First-principles data

crystal; space group; functional; result; expt.
ordered W₀.₅Mo₀.₅Se₀.₅S₁.₅; P3m1; r2SCAN+D4, averaged at 300 K; mean hole effective mass m_h* 1.08 m0; -
CaSnN₂; P6₃/mmc; r2SCAN, averaged at 300 K; mean hole effective mass m_h* 0.71 m0; -
Sr₂HfSnO₆; R3̄; r2SCAN, averaged at 300 K; mean hole effective mass m_h* 2.47 m0; -
CuHgSi₃As₅; P1; r2SCAN, averaged at 300 K; mean hole effective mass m_h* 0.28 m0; -
ZrIrBi; F-43m; r2SCAN+rVV10, averaged at 300 K; mean hole effective mass m_h* 0.55 m0; -
Hg₅As₂I₄; Cc; r2SCAN+rVV10, averaged at 300 K; mean hole effective mass m_h* 3.36 m0; -
LaCdAsI2; R3m; r2SCAN+rVV10, averaged at 300 K; mean hole effective mass m_h* 2.42 m0; -
In₂Te₃S₂; Cmc2₁; r2SCAN+rVV10, averaged at 300 K; mean hole effective mass m_h* 0.44 m0; -
beta-arsenic tritelluride; -; r2SCAN+D4, averaged at 300 K; mean hole effective mass m_h* 0.29 m0; As2Te3 (monoclinic, P21/c): hole mass 0.5 m_e (density-of-states)
ordered TeI₀.₅Cl₀.₅; C2/m; a calculation of effective masses (r2SCAN on HSE06+D3's structure, without spin-orbit coupling); "mean hole effective mass m_h* 0.84 m0; m*_DOS,e 0.51 m0; minimum directional electron effective mass 0.15 m0; heaviest principal electron mass 2.82 m0; vertical energy gap from the conduction band edge to the next band up 0.38 eV; hole density-of-states effective mass 1.98 m0"; -
KTlBi2S4; P2/m; r2SCAN, averaged at 300 K; mean hole effective mass m_h* 0.28 m0; -
HgCd(CO3)2; P2; r2SCAN, averaged at 300 K; mean hole effective mass m_h* 2.43 m0; -
NaGaO2; I-42d; r2SCAN, averaged at 300 K; mean hole effective mass m_h* 1.90 m0; -
Si₁₂O₂₃; C2; r2SCAN, averaged at 300 K; mean hole effective mass m_h* 0.95 m0; -
KMnP; P4/nmm; r2SCAN, averaged at 300 K; mean hole effective mass m_h* 0.86 m0; -
lithium thiophosphate; I4̄3m; r2SCAN+rVV10, averaged at 300 K; mean hole effective mass m_h* 1.06 m0; -
Sr₃SnSeS₃; Cm; a calculation of effective masses (r2SCAN on HSE06's structure, without spin-orbit coupling); "mean hole effective mass m_h* 0.24 m0; m*_DOS,e 1.01 m0; minimum directional electron effective mass 0.09 m0; heaviest principal electron mass 24.98 m0; vertical energy gap from the conduction band edge to the next band up 0.36 eV; hole density-of-states effective mass 0.71 m0"; -
NaZnScTe₃; Cmcm; r2SCAN+rVV10, averaged at 300 K; mean hole effective mass m_h* 0.48 m0; -
ordered GaSe₀.₇₅S₀.₂₅; R3m; r2SCAN+rVV10, averaged at 300 K; mean hole effective mass m_h* 0.41 m0; -
In3SCl; R3c; r2SCAN+rVV10, averaged at 300 K; mean hole effective mass m_h* 1.75 m0; -
ThHfTe₄I₄; C2; r2SCAN+rVV10, averaged at 300 K; mean hole effective mass m_h* 1.59 m0; -
Ba2LuAsO6; Fm-3m; a calculation of effective masses (r2SCAN on HSE06's structure, without spin-orbit coupling); "mean hole effective mass m_h* 2.64 m0; m*_DOS,e 0.40 m0; minimum directional electron effective mass 0.41 m0; heaviest principal electron mass 0.41 m0; vertical energy gap from the conduction band edge to the next band up 1.44 eV; hole density-of-states effective mass 8.16 m0"; -
SrYCuSe₃; Cmcm; r2SCAN, averaged at 300 K; mean hole effective mass m_h* 0.91 m0; -
zinc phosphorus trisulfide; C2/m; r2SCAN, averaged at 300 K; mean hole effective mass m_h* 0.80 m0; -